Compound & Space group & Case & Functional & Remark & Result \\
\hline
6-atom Pt cluster on CH₃-terminated Si(111), with one CH₃ per top-layer Si atom & - & lowest form found, unreacted with the surface & DFT (PBEsol) & the same calculation in r2SCAN+rVV10 missed its lab check; a larger cell may hold a lower, longer shape; includes a reaction with the surface; rests on an intact structure that is metastable against reacting with the surface & cluster binding energy per atom vs. separated adatoms on the surface (positive = bound) -0.65 eV; energy to remove one atom from the cluster as an isolated adatom -0.11 eV \\
free pair of neutral gallium and iridium atoms & - & lowest electronic state found, relative to the separate atoms & scalar-relativistic ωB97M-V & not checked against measurements; lacks spin-orbit coupling, which matters here & E_int at R = 1.6 Å 8.509 eV; E_int at R = 1.8 Å 0.964 eV; E_int at R = 2 Å -1.896 eV; E_int at R = 2.2 Å -2.645 eV \\
F-transfer step from adsorbed SiF₂ to the Mo(321) surface, SiF₂* → SiF* + F* & - & - & rev-vdW-DF2 & not checked against measurements & ΔE of reaction with adsorbates at infinite separation -0.86 eV \\
wz-GaN with a cation-site B concentration of 16.7% & - & (0001) film at +3% biaxial strain, one quasi-random Ga40B8N48 cell & DFT (PBEsol) & not checked against measurements & unit-cell edge length a 3.166 Å; cell parameter c 4.956 Å \\
reaction 2 RuCp2(g) + 6 SiH3Cl(g) → Ru2Si3(s) + 3 SiCl2(g) + 10 C2H2(g) + 9 H2(g) & - & - & optB88-vdW//rev-vdW-DF2 & this method missed its lab check, putting depositions too far uphill & electronic contribution to the reaction energy 21.19 eV; ΔrG at 200 °C, pi = 1 bar for every gas 9.91 eV; ΔrG at 300 °C, pi = 1 bar for every gas 7.83 eV; ΔrG at 400 °C, pi = 1 bar for every gas 5.72 eV \\
gas-phase ligand exchange Mo(N(CH3)2)4 + BH3 → MoH(N(CH3)2)3 + BH2N(CH3)2 & - & - & r2SCAN-D4//ωB97X-D3(BJ) & not checked against measurements & enthalpy of the transition state at 298 K relative to the separated reactants for step 2 of 2 on the triplet pathway -113.9 kJ mol⁻¹ \\
Mo₅Si₃ (pentamolybdenum trisilicide) & I4/mcm, tetragonal & (101) surface, outer planes as cut: Mo/Si/Mo/MoSi at depths of 0.0/0.4/0.6/0.8 Å, axes: 9.7 × 9.7 × 4.9 Å & rev-vdW-DF2 & not checked against measurements & E_vac − EF 4.68 eV \\
amorphous In-Ga-Zn-O (In:Ga:Zn = 3:1:2) & - & In atom (bonded to 5 O; 3.57 Å from the defect) at an O vacancy holding one H (charge +1; as H on metal; the missing O was bonded to 2 In, 1 Ga and 1 Zn; nearest metals Zn at 2.0 Å, In at 2.1 Å, Ga at 2.3 Å, In at 2.5 Å and Zn at 3.2 Å) & LAK on r2SCAN geometries & such values missed their lab check, which had only other elements; a learned potential made the glass & ¹¹⁵In C_Q -233 MHz \\
the reaction NH3* + Cl* → NH2* + HCl* on Al/Ir-terminated IrAl(110) & - & - & rev-vdW-DF2 & this method missed its lab check; a lower minimum lies just before the saddle & activation barrier with respect to the separately adsorbed reactants 1.37 eV \\
free pair of neutral iodine and platinum atoms & - & lowest electronic state found, classical scattering by the repulsive part of the potential, by centre-of-mass energy & scalar-relativistic CCSD(T) & not checked against measurements; less sure, as one determinant describes the pair poorly & momentum transfer cross-section σmt at a collision energy of 3000 eV 1.26 Å² \\
gas-phase dissociative ionization e⁻ + PhPO3H2 → C6H6O3P⁺ (SMILES [O]P(=O)(O)c1ccccc1) + H + 2 e⁻ & - & parent molecule: phenylphosphonic acid & r2SCAN-D4//ωB97X-D3(BJ) & not checked against measurements; a ground state's spin is unsure & thermochemical reaction threshold ΔE(0 K) 14.15 eV \\
CoSi (cobalt monosilicide) & P2₁3, cubic & free-standing 0.76 nm thick (111) film, 12 atomic layers, unlike faces with the top one Co-terminated and cut 0.71 Å above the next Si layer & PBEsol on rescaled r2SCAN geometries & functionals differ widely on its moments & highest atom-resolved magnetic moment 0.32 Bohr magnetons; lowest signed atom-resolved magnetic moment (positive along the largest moment) -0.01 Bohr magnetons; sum of local magnetic moments per 24-atom cell 1.49 Bohr magnetons \\
overall reaction W(C₆H₆)₂(g) + 2 SiH₃CH₃(g) = WSi₂(s) + 7 C₂H₂(g) + 5 H₂(g) & - & - & ωB97M-V with measured sublimation enthalpies and rev-vdW-DF2's formation energy of the solid & this method missed its lab check & ΔHr at 298 K 12.64 eV \\
a-Al₂O₃ functionalized with OH at 7.2 groups/nm² & - & surface Al atom (bonded to 5 O, and to F of the adsorbate; 2.0 Å below the adsorbate-free surface's top heavy atom) beside intact adsorbed CH3F, coverage 0.90 per nm² & r2SCAN ΔSCF on r2SCAN+rVV10 geometries & its lab check passed, but had no case like this; one small patch, and a learned potential made the glass; the surface is metastable, as it has a lower form; its calibration, in a metal, may not carry over & aluminum 2p3/2 ionisation energy referred to the adsorbate-free surface's vacuum level after calibration against a single measured line 80.10 eV \\
gas-phase reaction W2O4Cl4 → 2 WO2Cl2 & - & - & rev-vdW-DF2//PBE0-D3(BJ) & not checked against measurements & ΔH_diss at 298 K 53.1 kJ mol⁻¹ \\
gaseous SnFI2 & - & name: fluorodiiodotin & ωB97X-D3(BJ) & - & harmonic vibrational frequency of mode 1 of 6 (ascending order) 50 cm⁻¹; harmonic vibrational frequency of mode 2 of 6 (ascending order) 113 cm⁻¹; harmonic vibrational frequency of mode 3 of 6 (ascending order) 120 cm⁻¹; harmonic vibrational frequency of mode 4 of 6 (ascending order) 199 cm⁻¹; harmonic vibrational frequency of mode 5 of 6 (ascending order) 240 cm⁻¹; harmonic vibrational frequency of mode 6 of 6 (ascending order) 607 cm⁻¹ \\